Calculated properties

Q: What does DFT-r2SCAN give for Sc2CoGaGe (C2/m) (-4.5% uniaxial strain along [100])?
A: The theoretical band gap E_g is 0.0 eV.

Q: What does r2SCAN+D3(BJ) give for F3PS (Pmn2_1, No. 31) (at 6 gigapascals)?
A: The theoretical band gap E_g is 5.3 eV.

Q: What does DFT-HSE06 give for Cs2PdF3Br (Amm2)?
A: The theoretical band gap E_g is 3.4 eV.

In the lab, Np (P4/nmm) shows a band gap of 0 eV (β, metallic, no gap).
Q: What does DFT-r2SCAN give for Np (P4/nmm)?
A: The theoretical band gap E_g is 0.0 eV.

Task: estimate the DFT-PBEsol result for Al3BGa2N6 (R3, No. 146).
Answer: theoretical band gap E_g 3.3 eV

Task: estimate the BEEF-vdW result for Ge2PbSn (Cc, No. 9).
Answer: theoretical band gap E_g 0.0 eV

Q: What does DFT-HSE06 give for Al4CoRu3 (Cmmm, No. 65)?
A: The theoretical band gap E_g is 0.0 eV.

Q: What does HSE06+D3(BJ) give for C6H7NO3 (P21/m)?
A: The theoretical band gap E_g is 4.3 eV.